Q: What does HSE06 give for an O vacancy with added 2 H near the interface of amorphous Al2O3 on amorphous InGaZnO4 (5.1 Å into the amorphous Al2O3 from interface 2) (remark: one site in one model; includes a wider rearrangement of the stack; a lower structure may be missing; the passivant doesn't stay bonded at the defect; an unsure charge correction; not checked against measurements)?
A: The energy gained by binding 2 separate interstitial H atoms from 5.2 Å into a-Al₂O₃ (positive if bound), EF at the top of the a-InGaZnO₄ valence band is -0.13 eV, the BE (positive if bound) vs. 2 separate interstitial H 5.2 Å into a-Al₂O₃, EF at the a-InGaZnO₄ gap centre is -0.13 eV and the interstitial-H binding energy (positive if bound) relative to 2 separate H_i 5.2 Å into amorphous Al₂O₃, Fermi energy at the a-InGaZnO₄ CBM is -0.13 eV.